Computed values

one-shot HSE06 on r2SCAN+rVV10 orbitals and geometries gives a freestanding (10-10)-oriented film of wurtzite ZnO (P63mc, 6 cation layers thick) (Ga,N co-doped 2×1 cell, 1 Ga on Zn and 1 N on O per 34 Å² cell, bare, dopants in the second cation layer) (remark: the same calculation in r2SCAN+rVV10 missed its lab check) a segregation energy from the film's middle (negative if favorable) of -0.111 eV per Ga.

LDA on r2SCAN+rVV10 geometries predicts that a freestanding (0001)-oriented film of wurtzite AlN (P63mc, 7 cation layers thick) (p(2×2), +P face capped with 3 OH⁻ and −P face with 3 H⁺, 1 Ga on Al sites per 33 Å², dopants in the top cation layer of the +P face) (remark: the same calculation in r2SCAN+rVV10 missed its lab check) has a segregation energy from the film's middle (negative if favorable) of 0.056 eV per Ga.

one-shot HSE06 on r2SCAN+rVV10 orbitals and geometries gives an unsupported 6-cation-layer (100) slab cleaved from ferroelectric o-ZrO$_2$ (Pca21) (polar axis along c, 1×2 supercell, clean surfaces, 2 Ga substituting for Zr in the second cation layer, 1 O vacancy, both per 51 Å² supercell) (remark: the same calculation in r2SCAN+rVV10 missed its lab check; includes the doped film's leaving its phase; the doped film is only metastable with the dopants in the middle) a segregation energy from the film's middle (negative if favorable) of -0.739 eV per Ga.